Computed values

amorphous In-Ga-Zn-O (In:Ga:Zn = 2:1:3) by DFT (r2SCAN) (remark: a learned potential made the glass) => mean atomic charge of In from Bader analysis 1.93 e, mean atomic charge of Ga from Bader analysis 1.93 e, mean atomic charge of Zn from Bader analysis 1.30 e, mean atomic charge of O from Bader analysis -1.29 e
tetragonal (P42/nmc) ZrO2:In with In at a cation-site fraction of 6.25% and compensating V_O at an O-site fraction of 1.56%, fully relaxed, single Zr30In2O63 SQS by r2SCAN+rVV10 => average QTAIM atomic charge of In 2.01 e, average QTAIM atomic charge of Zr 2.70 e, average QTAIM atomic charge of O -1.35 e
amorphous In-Ga-Sn-Zn oxide (In:Ga:Sn:Zn = 2:1:1:2) by DFT (r2SCAN) (remark: a learned potential made the glass; not checked against measurements) => mean atomic charge of In from Bader analysis 1.95 e, mean atomic charge of Ga from Bader analysis 1.94 e, mean atomic charge of Sn from Bader analysis 2.53 e, mean atomic charge of Zn from Bader analysis 1.32 e, mean atomic charge of O from Bader analysis -1.30 e
non-polar orthorhombic HfO2 (space group Pbcn) co-doped with 12.5 cat.% In and 12.5 cat.% Nb, fully relaxed, single Hf24In4Nb4O64 SQS by r2SCAN+rVV10 => average QTAIM atomic charge of In 2.03 e, average QTAIM atomic charge of Hf 2.74 e, average QTAIM atomic charge of Nb 2.90 e, average QTAIM atomic charge of O -1.33 e